1. In5Ga2P5As2 (Cm), neutral Ga-on-In antisite (site 3 of 5), 42-atom cell, from the pure elements: MACE-MPA-0 (machine-learned potential) E_form -0.3 eV
2. Cd4MgS3Se2 (P1), V_Cd^0 center (site 3 of 4), 30-atom cell, from the pure elements: r²SCAN+D3(BJ) (remark: doubtful: it includes the strain energy of another functional's geometry) E_form 4.3 eV
3. CoAl4 (I4/mmm), neutral Al vacancy (13-fold site), 25-atom cell, Co-rich: AM05 (remark: doubtful: it includes the strain energy of another functional's geometry) E_form 2.0 eV
4. MgIn2Bi (P4/mmm), neutral Bi-on-In antisite, 32-atom cell, from the pure elements: DFT-r2SCAN (remark: doubtful) E_form 0.2 eV
5. Mo5NbTaP7 (P3m1), H_i^0 center, 42-atom cell, from the pure elements: DFT-r2SCAN E_form 0.0 eV
6. Y5SbBi4 (Immm), H_i^0 center, 30-atom cell, from the pure elements: SevenNet-l3i5 (machine-learned potential) E_form 0.2 eV
7. GaIn3N2As2 (Cmm2), V_N^0 center, 32-atom cell, from the pure elements: DFT-HSE06 (remark: doubtful: it includes the strain energy of another functional's geometry) E_form 0.1 eV
8. Ba2TiSnO6 (Amm2), neutral Cu interstitial, 30-atom cell, from the pure elements: DFT-r2SCAN E_form 5.0 eV
9. TaNbW14 (Cmmm), neutral Ta-on-W antisite (site 2 of 6), 32-atom cell, from the pure elements: r²SCAN+SOC (remark: doubtful: it includes the strain energy of another functional's geometry) E_form -0.4 eV
10. CaB2S4 (Cc), V_S^0 center (site 4 of 4), 42-atom cell, from the pure elements: DFT-r2SCAN E_form 1.5 eV
11. NiTl2PbO6 (C2), neutral O vacancy (site 2 of 3), 30-atom cell, from the pure elements: SOGGA11 (remark: doubtful: it includes the strain energy of another functional's geometry) E_form 1.4 eV
12. Ni5CoSi6 (Pmm2), V_Si^0 center (site 4 of 6), 48-atom cell, from the pure elements: r²SCAN+rVV10 (remark: doubtful: it includes the strain energy of another functional's geometry) E_form 1.8 eV